With transition-state theory on ωB97M-V//r²SCAN+rVV10, we obtain for the reaction SiH4(g) + Cl* → SiH3* + HCl(g) (exchange with a surface group; the two bonds swap partners) at a surface Si atom on Cl-covered Si(110) (1.25 nm² cell) (remark: not checked against measurements; includes the strain of a crowded layer) a decadic logarithm of the rate per available site in 1/s, from the gas phase over the barrier, at 1 Torr and 400 °C of -24.6, a decadic logarithm of the rate per available site in 1/s, from the gas phase over the barrier, at 1 Torr and 600 °C of -18.3, a decadic logarithm of the rate per available site in 1/s, from the gas phase over the barrier, at 1 Torr and 800 °C of -14.3 and a decadic logarithm of the rate per available site in 1/s, from the gas phase over the barrier, at 1 Torr and 1000 °C of -11.6.